Computed values

DFT (PBEsol) gives Al3AsSb2 (space group P3m1) (at 0.5 GPa) a volume of 26.8 Å³/atom.

r2SCAN meta-GGA gives La$_3$C (space group R-3m, No. 166) a resistivity times mean free path, ρλ (in the basal plane) of 14.60 10⁻¹⁶ Ω m² and a resistivity times mean free path, ρλ (along c) of 23.52 10⁻¹⁶ Ω m².

r2SCAN+D4 predicts that CuAuC$_8$N$_6$ (space group Cm, No. 8) (remark: doubtful: it includes the strain energy of another functional's geometry) has an energy of mixing from CuC4N3 and AuC4N3 in the Ima2 structure of 27.02 meV/atom.

DFT (PBEsol) gives MoMgZn$_2$ (space group P4/mmm, No. 123) a volume of 15.3 Å³/atom.